Simulation summary

We ran PBEsol on a neutral missing Mn atom in layered MnLi2O3 (36-atom cell) and found that its mean outward shift of the defect site's first shell of neighbours is 0.175 Å and its largest shift of a host atom is 0.193 Å.